| Compound | Space group | Case | Functional | Remark | Result |
|---|---|---|---|---|---|
| MgO | Fm-3m | Sb on Mg's site, charge -1, no free-carrier scattering, 1e20 defects/cm³ | HSE06 (partly with r2SCAN force constants) + T-matrix and Boltzmann transport | the same calculation in r2SCAN missed its lab check on dopants that give free carriers | mode-averaged phonon scattering rate at 2 THz due solely to defect-induced mass disorder 2.4 ns⁻¹; mode-averaged phonon scattering rate at 3 THz due solely to defect-induced mass disorder 33 ns⁻¹; mode-averaged phonon scattering rate at 4 THz due solely to defect-induced mass disorder 400 ns⁻¹; mode-averaged phonon scattering rate at 6 THz due solely to defect-induced mass disorder 68 ns⁻¹; mode-averaged phonon scattering rate at 8 THz due solely to defect-induced mass disorder 29 ns⁻¹; mode-averaged phonon scattering rate at 12 THz due solely to defect-induced mass disorder 21 ns⁻¹ |
| amorphous indium-gallium oxide (2:1 In:Ga) | - | In atom (bonded to 5 O; 2.54 Å from the defect) at interstitial H (charge -1; as a hydroxyl; nearest metals In at 2.5 Å, In at 2.6 Å, In at 2.7 Å, Ga at 2.8 Å and Ga at 3.1 Å) | HSE06 on r2SCAN geometries | such values missed their lab check, which had only other elements; a learned potential made the glass; metals trap two of the electrons, and in HSE06 such forms are almost never as stable as charge +1; includes a lasting rearrangement of the glass | ¹¹⁵In quadrupolar coupling constant C_Q -272 MHz |